[r2SCAN+rVV10] rhombohedral InTe (indium(II) telluride) in R3m: volumetric mass density = 5.63 g/cm3, formation energy ΔEcp relative to the most competing phases = -41 meV atom⁻¹, cohesive energy (E_coh) = 3.01 eV/atom [experiment: InTe (tetragonal, I4/mcm): density = 6.29 g/cm³]
[GGA-PBEsol] tetragonal NiPt2Zr in P4/mmm: volumetric mass density = 15.00 g/cm3, DOS(EF) = 0.18 per eV per atom
[r2SCAN+rVV10] monoclinic ClI2Sc in C2/m: volumetric mass density = 3.91 g/cm3, formation energy ΔEcp relative to the most competing phases = 21 meV atom⁻¹, cohesive energy (E_coh) = 3.88 eV/atom
[r2SCAN+rVV10] tetragonal AgBr4Ga in I41/a: volumetric mass density = 4.54 g/cm3, formation energy ΔEcp relative to the most competing phases = -16 meV atom⁻¹, cohesive energy (E_coh) = 2.79 eV/atom
[r2SCAN+rVV10] NaYOsH6 in F-43m: volumetric mass density = 5.97 g/cm3, formation energy ΔEcp relative to the most competing phases = -103 meV atom⁻¹, cohesive energy (E_coh) = 3.71 eV/atom
[r2SCAN+rVV10] rhombohedral CaH6Si in R-3m: volumetric mass density = 1.81 g/cm3, formation energy ΔEcp relative to the most competing phases = 6 meV atom⁻¹, cohesive energy (E_coh) = 2.89 eV/atom
[r²SCAN] trigonal CsF3OTi in P31m: volumetric mass density = 4.05 g/cm3, formation energy ΔEcp relative to the most competing phases = 58 meV atom⁻¹, cohesive energy (E_coh) = 5.24 eV/atom
[r²SCAN] CsAc2CuSe3S in Cmcm: volumetric mass density = 5.97 g/cm3, formation energy ΔEcp relative to the most competing phases = 21 meV atom⁻¹, cohesive energy (E_coh) = 4.62 eV/atom
[r²SCAN] tetragonal LiO2RbZn in I-4m2: volumetric mass density = 4.51 g/cm3, formation energy ΔEcp relative to the most competing phases = -23 meV atom⁻¹, cohesive energy (E_coh) = 3.58 eV/atom
[r²SCAN] HfSn2 in P6222: volumetric mass density = 10.34 g/cm3, formation energy ΔEcp relative to the most competing phases = -2 meV atom⁻¹, cohesive energy (E_coh) = 4.56 eV/atom, DOS(EF) = 0.38 per eV per atom
[r2SCAN+rVV10] hexagonal ClISn in P63mc: volumetric mass density = 4.48 g/cm3, formation energy ΔEcp relative to the most competing phases = 67 meV atom⁻¹, cohesive energy (E_coh) = 2.90 eV/atom
[r2SCAN+rVV10] monoclinic Br2Cl2Cu3Rb in C2: volumetric mass density = 4.12 g/cm3, formation energy ΔEcp relative to the most competing phases = 58 meV atom⁻¹, cohesive energy (E_coh) = 3.21 eV/atom
[GGA-PBEsol] trigonal Be2Br3F in P-31m: volumetric mass density = 3.18 g/cm3
[r2SCAN+rVV10] rhombohedral AlSnTe in R-3m: volumetric mass density = 4.65 g/cm3, formation energy ΔEcp relative to the most competing phases = 45 meV atom⁻¹, cohesive energy (E_coh) = 3.49 eV/atom
[r²SCAN] cubic AlPt3 in Pm-3m: volumetric mass density = 17.28 g/cm3, formation energy ΔEcp relative to the most competing phases = 17 meV atom⁻¹, cohesive energy (E_coh) = 5.88 eV/atom, DOS(EF) = 0.69 per eV per atom [experiment: AlPt3 (phase not stated): density = 17.453 g/cm³ (X-ray)]
[r²SCAN] rhombohedral Ca13Mg8O42Te7 in R3: volumetric mass density = 4.63 g/cm3, formation energy ΔEcp relative to the most competing phases = 32 meV atom⁻¹, cohesive energy (E_coh) = 5.02 eV/atom
[r2SCAN+rVV10] BaAu2(SO4)4 in I422: volumetric mass density = 4.20 g/cm3, formation energy ΔEcp relative to the most competing phases = 21 meV atom⁻¹, cohesive energy (E_coh) = 4.32 eV/atom
[r²SCAN] cubic AlBiF6 in Fm-3m: volumetric mass density = 4.32 g/cm3, formation energy ΔEcp relative to the most competing phases = 72 meV atom⁻¹, cohesive energy (E_coh) = 4.56 eV/atom
[r²SCAN] tetragonal AuNTh in P4/nmm: volumetric mass density = 11.82 g/cm3, formation energy ΔEcp relative to the most competing phases = 10 meV atom⁻¹, cohesive energy (E_coh) = 6.13 eV/atom, DOS(EF) = 0.21 per eV per atom
[r²SCAN] Cu2HgSiSe4 in Pmn21: volumetric mass density = 6.19 g/cm3, formation energy ΔEcp relative to the most competing phases = -3 meV atom⁻¹, cohesive energy (E_coh) = 3.23 eV/atom [experiment: density = 6.248 g/cm³ (wurtz-stannite, 300 K, X-ray)]
[r2SCAN+rVV10] trigonal CaMg2P2 in P-3m1: volumetric mass density = 2.34 g/cm3, formation energy ΔEcp relative to the most competing phases = -113 meV atom⁻¹, cohesive energy (E_coh) = 3.73 eV/atom
[r²SCAN] Sr2H2(BH4)I in R3m: volumetric mass density = 2.90 g/cm3, cohesive energy (E_coh) = 3.18 eV/atom
[r2SCAN+rVV10] orthorhombic N3NaSi2 in Cmc21: volumetric mass density = 3.20 g/cm3, formation energy ΔEcp relative to the most competing phases = -137 meV atom⁻¹, cohesive energy (E_coh) = 5.47 eV/atom
[r2SCAN+rVV10] double perovskite Ba2CaMoO6: volumetric mass density = 5.76 g/cm3, cohesive energy (E_coh) = 5.99 eV/atom
[r2SCAN+rVV10] monoclinic Rb4Se14Zr3 in C2/c: volumetric mass density = 4.39 g/cm3, formation energy ΔEcp relative to the most competing phases = 17 meV atom⁻¹, cohesive energy (E_coh) = 4.00 eV/atom
[GGA-PBEsol] Mo2N in P63/mmc: volumetric mass density = 9.56 g/cm3, DOS(EF) = 0.84 per eV per atom [experiment: Mo2N (cubic, Fm-3m): density = 9.46 g/cm³ (298 K)]
[r2SCAN+D4] orthorhombic BrClP2S2 in Pmn21: volumetric mass density = 2.36 g/cm3
[r2SCAN+rVV10] monoclinic Cs2GeO3 (caesium metagermanate) in C2/m: volumetric mass density = 4.95 g/cm3, formation energy ΔEcp relative to the most competing phases = -14 meV atom⁻¹, cohesive energy (E_coh) = 4.31 eV/atom
[r²SCAN] orthorhombic BCsH2O3 in Cmm2: volumetric mass density = 3.20 g/cm3, cohesive energy (E_coh) = 4.71 eV/atom
[GGA-PBE] ScRuAs in Pnma: volumetric mass density = 7.39 g/cm3, formation energy ΔEcp relative to the most competing phases = 53 meV atom⁻¹, cohesive energy (E_coh) = 5.52 eV/atom, DOS(EF) = 0.38 per eV per atom
[GGA-PBEsol] CaCd3 in Pm-3m: volumetric mass density = 6.62 g/cm3, DOS(EF) = 0.53 per eV per atom
[r²SCAN] YSiH in I41/amd: volumetric mass density = 4.35 g/cm3, formation energy ΔEcp relative to the most competing phases = 9 meV atom⁻¹, DOS(EF) = 0.18 per eV per atom